## monoclinic VBSeS3 (#12)
r²SCAN+rVV10 results
formation energy: -0.7 eV per atom